Simulation summary

Calculations on perovskite-type BaTiO3 ((111)-oriented film under -2% biaxial strain, space group R3m, pseudocubic axes with a ≤ b ≤ c, single domain, 0 K, constant strain) with r2SCAN+rVV10 with PBEsol's Born charges and ε∞ (remark: this method missed its lab check; the cell is polar, so this may be a frozen ferroelectric's response; r2SCAN+rVV10 missed a lab check of how strain shifts anatase's soft mode) yield a polarisation response to a 1 MV/cm field normal to the film, in the more polarisable sense of 4.39 μC/cm2 and a volumetric energy storage density (ESD) at 1 MV/cm across the film thickness in the softer bias polarity of 2.31 J/cm³.
With r2SCAN+rVV10 with PBEsol's Born charges and ε∞, we obtain for a rutile cell of 8 TiO2 formula units with 2 Ti replaced with Al and 1 O atom removed (lowest-energy config. found, (001) film, 0% biaxial strain, SG Cm, ideal rutile axes a ≤ b, single-domain, 0 K, const. strain) (remark: this method missed its lab check; r2SCAN+rVV10 missed a lab check of how strain shifts anatase's soft mode; undoped rutile TiO2 comes out much too soft) a polarisation response to a 1 MV/cm field normal to the film, in the more polarisable sense of 6.01 μC/cm2 and a volumetric energy storage density (ESD) at 1 MV/cm across the film thickness in the softer bias polarity of 2.99 J/cm³.
Calculations on rutile TiO2 with 1 Mg for Ti and 1 O vacancy in 8 formula units (lowest arrangement found, (001) film at +2% biaxial strain, space group Cm, the ideal rutile cell's axes a ≤ b, single domain at 0 K and fixed strain) with DFT-LDA (remark: the same calculation in r2SCAN+rVV10 missed its lab check; functionals disagree on whether it's polar; r2SCAN+rVV10 missed a lab check of how strain shifts anatase's soft mode; undoped rutile TiO2 comes out much too soft) yield a polarisation response to a 1 MV/cm field normal to the film, in the more polarisable sense of 9.07 μC/cm2 and a volumetric energy storage density (ESD) at 1 MV/cm across the film thickness in the softer bias polarity of 4.38 J/cm³.
With r2SCAN+rVV10 with PBEsol's Born charges and ε∞, we obtain for perovskite-type KNbO3 ((001)-oriented film under -3% biaxial strain, space group P4mm, pseudocubic axes with a ≤ b, single domain, 0 K, constant strain) (remark: this method missed its lab check; the cell is polar, so this may be a frozen ferroelectric's response; r2SCAN+rVV10 missed a lab check of how strain shifts anatase's soft mode) a polarisation response to a 1 MV/cm field normal to the film, in the more polarisable sense of 0.95 μC/cm2 and a volumetric energy storage density (ESD) at 1 MV/cm across the film thickness in the softer bias polarity of 0.48 J/cm³.
Calculations on perovskite SrTiO3 with 3 Ba for Sr in 4 formula units (lowest arrangement found, (001) film at 0% biaxial strain, space group Pm, pseudocubic axes a ≤ b, single domain at 0 K and fixed strain) with GGA-PBEsol (remark: the same calculation in r2SCAN+rVV10 missed its lab check; for one orientation of the dopants; seems to include a switch that may be irreversible; the cell is polar, so this may be a frozen ferroelectric's response; r2SCAN+rVV10 missed a lab check of how strain shifts anatase's soft mode; omits the quantum motion that keeps real SrTiO3 non-polar) yield a polarisation response to a 1 MV/cm field normal to the film, in the more polarisable sense of 43.92 μC/cm2 and a volumetric energy storage density (ESD) at 1 MV/cm across the film thickness in the softer bias polarity of 3.77 J/cm³.
Calculations on perovskite-type SrTiO3 in which hafnium replaces 1 of the titanium atoms in 4 formula units (pseudomorphic (110) film on SrRuO3, P1 structure, pseudocubic setting a ≤ b, monodomain, 0 K, strain held fixed) with GGA-PBEsol (remark: the same calculation in r2SCAN+rVV10 missed its lab check; for one orientation of the dopants; seems to include a switch that may be irreversible; the cell is polar, so this may be a frozen ferroelectric's response; r2SCAN+rVV10 missed a lab check of how strain shifts anatase's soft mode; omits the quantum motion that keeps real SrTiO3 non-polar) yield a polarisation response to a 1 MV/cm field normal to the film, in the more polarisable sense of 21.07 μC/cm2 and a volumetric energy storage density (ESD) at 1 MV/cm across the film thickness in the softer bias polarity of 4.79 J/cm³.
With r2SCAN+rVV10 with PBEsol's Born charges and ε∞, we obtain for perovskite SrTiO3 with 1 Ba for Sr in 4 formula units ((111) film at +2% biaxial strain, space group Pm, pseudocubic axes a ≤ b ≤ c, single domain at 0 K and fixed strain) (remark: this method missed its lab check; for one orientation of the dopants; the cell is polar, so this may be a frozen ferroelectric's response; r2SCAN+rVV10 missed a lab check of how strain shifts anatase's soft mode; omits the quantum motion that keeps real SrTiO3 non-polar) a polarisation response to a 1 MV/cm field normal to the film, in the more polarisable sense of 6.42 μC/cm2 and a volumetric energy storage density (ESD) at 1 MV/cm across the film thickness in the softer bias polarity of 3.31 J/cm³.
Calculations on perovskite-type CaTiO3 ((001) film at -3% biaxial strain, space group Pm, pseudocubic axes a ≤ b, single domain at 0 K and fixed strain) with DFT-LDA (remark: the same calculation in r2SCAN+rVV10 missed its lab check; the cell is polar, so this may be a frozen ferroelectric's response; r2SCAN+rVV10 missed a lab check of how strain shifts anatase's soft mode; r2SCAN+rVV10 overestimates undoped CaTiO3's permittivity) yield a polarisation response to a 1 MV/cm field normal to the film, in the more polarisable sense of 6.31 μC/cm2 and a volumetric energy storage density (ESD) at 1 MV/cm across the film thickness in the softer bias polarity of 3.52 J/cm³.
With GGA-PBEsol, we obtain for a rutile cell of 16 TiO2 formula units with 2 Ti replaced with Al and 1 O atom removed (lowest-energy config. found, (001) film, -1% biaxial strain, SG Cm, ideal rutile axes a ≤ b, single-domain, 0 K, const. strain) (remark: the same calculation in r2SCAN+rVV10 missed its lab check; the rutile cell can't hold a distortion that may lower it; functionals disagree on whether it's polar; seems to include a switch that may be irreversible; the cell is polar, so this may be a frozen ferroelectric's response; r2SCAN+rVV10 missed a lab check of how strain shifts anatase's soft mode; undoped rutile TiO2 comes out much too soft) a polarisation response to a 1 MV/cm field normal to the film, in the more polarisable sense of 29.98 μC/cm2 and a volumetric energy storage density (ESD) at 1 MV/cm across the film thickness in the softer bias polarity of 5.75 J/cm³.
With r2SCAN+rVV10 with PBEsol's Born charges and ε∞, we obtain for anatase TiO2 with 1 Sn for Ti in 8 formula units ((101) film at +2% biaxial strain, space group Cm, the ideal anatase cell's axes, single domain at 0 K and fixed strain) (remark: this method missed its lab check; r2SCAN+rVV10 missed a lab check of how strain shifts anatase's soft mode) a polarisation response to a 1 MV/cm field normal to the film, in the more polarisable sense of 3.75 μC/cm2 and a volumetric energy storage density (ESD) at 1 MV/cm across the film thickness in the softer bias polarity of 1.86 J/cm³.
Calculations on perovskite-type BaTiO3 ((110) film clamped to the lattice of SrRuO3, space group Amm2, pseudocubic axes a ≤ b, single domain at 0 K and fixed strain) with GGA-PBEsol (remark: the same calculation in r2SCAN+rVV10 missed its lab check; the cell is polar, so this may be a frozen ferroelectric's response; r2SCAN+rVV10 missed a lab check of how strain shifts anatase's soft mode) yield a polarisation response to a 1 MV/cm field normal to the film, in the more polarisable sense of 3.93 μC/cm2 and a volumetric energy storage density (ESD) at 1 MV/cm across the film thickness in the softer bias polarity of 2.03 J/cm³.
Calculations on perovskite-type SrTiO3 ((111) film clamped to the lattice of SrMoO3, space group Cc, pseudocubic axes a ≤ b ≤ c, single domain at 0 K and fixed strain) with GGA-PBEsol (remark: the same calculation in r2SCAN+rVV10 missed its lab check; functionals give different space groups; seems to include a switch that may be irreversible; the cell is polar, so this may be a frozen ferroelectric's response; r2SCAN+rVV10 missed a lab check of how strain shifts anatase's soft mode; omits the quantum motion that keeps real SrTiO3 non-polar) yield a polarisation response to a 1 MV/cm field normal to the film, in the more polarisable sense of 41.54 μC/cm2 and a volumetric energy storage density (ESD) at 1 MV/cm across the film thickness in the softer bias polarity of 8.72 J/cm³.
With DFT-LDA, we obtain for perovskite SrTiO3 with 4 Ca for Sr in 8 formula units (one quasi-random cell, (110) film clamped to the lattice of SrRuO3, space group Pm, pseudocubic axes a ≤ b, single domain at 0 K and fixed strain) (remark: the same calculation in r2SCAN+rVV10 missed its lab check; the perovskite cell's tilts and polarity may come from its cation order; functionals give different space groups; for one orientation of the dopants; seems to include a switch that may be irreversible; the cell is polar, so this may be a frozen ferroelectric's response; r2SCAN+rVV10 missed a lab check of how strain shifts anatase's soft mode; omits the quantum motion that keeps real SrTiO3 non-polar) a polarisation response to a 1 MV/cm field normal to the film, in the more polarisable sense of 15.05 μC/cm2 and a volumetric energy storage density (ESD) at 1 MV/cm across the film thickness in the softer bias polarity of 6.48 J/cm³.
With GGA-PBEsol, we obtain for Be-doped rock-salt MgO (2 Be replacing Mg in 16 formula units) (one quasi-random cell, (001) film at +2% biaxial strain, space group P1, pseudocubic axes a ≤ b, single domain at 0 K and fixed strain) (remark: not checked against measurements; r2SCAN+rVV10 missed a lab check of how strain shifts anatase's soft mode; r2SCAN+rVV10 misses the rise in permittivity seen in real (Be,Mg)O films) a polarisation response to a 1 MV/cm field normal to the film, in the more polarisable sense of 0.70 μC/cm2 and a volumetric energy storage density (ESD) at 1 MV/cm across the film thickness in the softer bias polarity of 0.35 J/cm³.
With r2SCAN+rVV10 with PBEsol's Born charges and ε∞, we obtain for the rutile modification of TiO2 ((101) film strained 25% of the way to the lattice of SnO2, space group P1, the ideal rutile cell's axes, single domain at 0 K and fixed strain) (remark: this method missed its lab check; its symmetry isn't settled; r2SCAN+rVV10 missed a lab check of how strain shifts anatase's soft mode; undoped rutile TiO2 comes out much too soft) a polarisation response to a 1 MV/cm field normal to the film, in the more polarisable sense of 27.78 μC/cm2 and a volumetric energy storage density (ESD) at 1 MV/cm across the film thickness in the softer bias polarity of 11.80 J/cm³.
With r2SCAN+rVV10 with PBEsol's Born charges and ε∞, we obtain for rutile-structured TiO2 with Al-for-Ti and F-for-O substitutions (1 and 1, respectively, per 8-f.u. supercell) (most stable structure found, P1 symmetry, monodomain (110) film epitaxially constrained to MoO2, axes referred to ideal rutile with a ≤ b, evaluated at fixed strain and 0 K) (remark: this method missed its lab check; the cell is polar, so this may be a frozen ferroelectric's response; r2SCAN+rVV10 missed a lab check of how strain shifts anatase's soft mode; undoped rutile TiO2 comes out much too soft) a polarisation response to a 1 MV/cm field normal to the film, in the more polarisable sense of 4.28 μC/cm2 and a volumetric energy storage density (ESD) at 1 MV/cm across the film thickness in the softer bias polarity of 2.17 J/cm³.
With r2SCAN+rVV10 with PBEsol's Born charges and ε∞, we obtain for perovskite SrTiO3 with 4 Ba for Sr in 8 formula units (one quasi-random cell, (001) film at -3% biaxial strain, space group P42mc, pseudocubic axes a ≤ b, single domain at 0 K and fixed strain) (remark: this method missed its lab check; for one orientation of the dopants; the cell is polar, so this may be a frozen ferroelectric's response; r2SCAN+rVV10 missed a lab check of how strain shifts anatase's soft mode; omits the quantum motion that keeps real SrTiO3 non-polar) a polarisation response to a 1 MV/cm field normal to the film, in the more polarisable sense of 1.95 μC/cm2 and a volumetric energy storage density (ESD) at 1 MV/cm across the film thickness in the softer bias polarity of 0.98 J/cm³.
With r2SCAN+rVV10 with PBEsol's Born charges and ε∞, we obtain for rutile-type TiO2 with 1 Zr substituted for Ti per 8 formula units ((110) film clamped to the lattice of RuO2, space group P1, the ideal rutile cell's axes a ≤ b, single domain at 0 K and fixed strain) (remark: this method missed its lab check; functionals give different space groups; for one orientation of the dopants; seems to include a switch that may be irreversible; the cell is polar, so this may be a frozen ferroelectric's response; r2SCAN+rVV10 missed a lab check of how strain shifts anatase's soft mode; undoped rutile TiO2 comes out much too soft) a polarisation response to a 1 MV/cm field normal to the film, in the more polarisable sense of 31.93 μC/cm2 and a volumetric energy storage density (ESD) at 1 MV/cm across the film thickness in the softer bias polarity of 12.85 J/cm³.
Calculations on perovskite SrTiO3:La,Al (1 La_Sr + 1 Al_Ti per 4 f.u.) (lowest arrangement found, (110) film at -2% biaxial strain, space group Pm, pseudocubic axes a ≤ b, single domain at 0 K and fixed strain) with DFT-LDA (remark: the same calculation in r2SCAN+rVV10 missed its lab check; for one orientation of the dopants; the cell is polar, so this may be a frozen ferroelectric's response; r2SCAN+rVV10 missed a lab check of how strain shifts anatase's soft mode; omits the quantum motion that keeps real SrTiO3 non-polar) yield a polarisation response to a 1 MV/cm field normal to the film, in the more polarisable sense of 5.21 μC/cm2 and a volumetric energy storage density (ESD) at 1 MV/cm across the film thickness in the softer bias polarity of 2.55 J/cm³.
With r2SCAN+rVV10 with PBEsol's Born charges and ε∞, we obtain for a rutile cell of 8 TiO2 formula units with 2 Ti replaced with Al and 1 O atom removed (fully strained single-domain (101) epilayer on IrO2, lowest-energy configuration sampled, SG P1, axes as in ideal rutile, at 0 K and constant strain) (remark: this method missed its lab check; r2SCAN+rVV10 missed a lab check of how strain shifts anatase's soft mode; undoped rutile TiO2 comes out much too soft) a polarisation response to a 1 MV/cm field normal to the film, in the more polarisable sense of 5.30 μC/cm2 and a volumetric energy storage density (ESD) at 1 MV/cm across the film thickness in the softer bias polarity of 2.63 J/cm³.
Calculations on Be-doped rock-salt MgO (1 Be replacing Mg in 16 formula units) ((001) film clamped to the lattice of TiN, space group Cm, pseudocubic axes a ≤ b, single domain at 0 K and fixed strain) with GGA-PBEsol (remark: not checked against measurements; r2SCAN+rVV10 missed a lab check of how strain shifts anatase's soft mode; r2SCAN+rVV10 misses the rise in permittivity seen in real (Be,Mg)O films) yield a polarisation response to a 1 MV/cm field normal to the film, in the more polarisable sense of 0.83 μC/cm2 and a volumetric energy storage density (ESD) at 1 MV/cm across the film thickness in the softer bias polarity of 0.42 J/cm³.
With r2SCAN+rVV10 with PBEsol's Born charges and ε∞, we obtain for rutile TiO2 with 1 Mg for Ti and 1 O vacancy in 8 formula units (lowest arrangement found, (101) film clamped to the lattice of IrO2, space group P1, the ideal rutile cell's axes, single domain at 0 K and fixed strain) (remark: this method missed its lab check; for one orientation of the dopants; r2SCAN+rVV10 missed a lab check of how strain shifts anatase's soft mode; undoped rutile TiO2 comes out much too soft) a polarisation response to a 1 MV/cm field normal to the film, in the more polarisable sense of 6.88 μC/cm2 and a volumetric energy storage density (ESD) at 1 MV/cm across the film thickness in the softer bias polarity of 3.41 J/cm³.
Calculations on perovskite-type SrTiO3 ((001)-oriented film under -1% biaxial strain, space group I4cm, pseudocubic axes with a ≤ b, single domain, 0 K, constant strain) with r2SCAN+rVV10 with PBEsol's Born charges and ε∞ (remark: this method missed its lab check; functionals disagree on how polar it is; seems to include a switch that may be irreversible; the cell is polar, so this may be a frozen ferroelectric's response; r2SCAN+rVV10 missed a lab check of how strain shifts anatase's soft mode; omits the quantum motion that keeps real SrTiO3 non-polar) yield a polarisation response to a 1 MV/cm field normal to the film, in the more polarisable sense of 41.25 μC/cm2 and a volumetric energy storage density (ESD) at 1 MV/cm across the film thickness in the softer bias polarity of 3.48 J/cm³.
With r2SCAN+rVV10 with PBEsol's Born charges and ε∞, we obtain for Si-doped anatase TiO2 (1 Si replacing Ti per 8 f.u.) (monodomain P-42m phase under (101) epitaxial strain of 0%, referred to ideal anatase axes, fixed-strain response at 0 K) (remark: this method missed its lab check; r2SCAN+rVV10 missed a lab check of how strain shifts anatase's soft mode) a polarisation response to a 1 MV/cm field normal to the film, in the more polarisable sense of 3.49 μC/cm2 and a volumetric energy storage density (ESD) at 1 MV/cm across the film thickness in the softer bias polarity of 1.75 J/cm³.